DFT results

According to r2SCAN, tetragonal Co$_{4}$Ni$_{2}$AlIn$_{5}$ (I4/mmm) (remark: doubtful: the cell and its end members may not have kept one structure) has an energy of mixing from Co2NiAl3 and Co2NiIn3 in the P4/mmm structure of 73.05 meV/atom.
At the AM05 level, tetragonal Co$_{4}$Ni$_{2}$Al$_{5}$In (I4/mmm) (remark: doubtful: it includes the strain energy of another functional's geometry) shows an energy of mixing from Co2NiAl3 and Co2NiIn3 in the P4/mmm structure of 40.04 meV/atom.